First-principles data

We ran r²SCAN on an O atom (bonded to 1 In, 1 Ga and 1 Zn; 2.68 Å from the defect) at an O vacancy holding two H (charge 0; as two H on metals; the missing O was bonded to 2 Ga and 1 Zn; nearest metals Zn at 1.8 Å, Ga at 2.0 Å, Ga at 2.2 Å, In at 3.6 Å and Zn at 3.7 Å) in amorphous InGaZnO4 (cooled at 270 K/ps) (remark: not checked against measurements; a learned potential made the glass; includes a lasting rearrangement of the glass; with the core hole its sign may differ) and found that its initial-state O 1s binding-energy shift (relative to its element's mean in the defect-free film) is -0.24 eV and its initial-state O 1s binding-energy shift (relative to the same atom without the defect) is -0.60 eV. We ran RPBE//r2SCAN+rVV10 on the etch step (*O)2SiF(OH) + HF(g) + HF(g) → (*O)2SiF2 + HF(g) + H2O(g) (HF replacing OH, with a second HF as the proton's relay) on a-SiO2 with 4.1 OH/nm² (at a site where one Si atom starts bonded to F at 1.59, O at 1.59, O at 1.61, O at 1.63 Å, 1.45 nm² cell) (remark: not checked against measurements; one patch of a glass that a learned potential made; one site of one small amorphous model; the reference surface relaxed to a lower form; the surface is metastable, as it has a lower form) and found that its co-adsorption energy of both molecules before reaction (negative if bound) is -0.37 eV, its reaction energy (from the separated reactants to the separated products) is -0.16 eV, its reaction energy (from the separated reactants to the adsorbed products, before desorption) is -0.31 eV and its desorption energy of both gaseous products is 0.15 eV.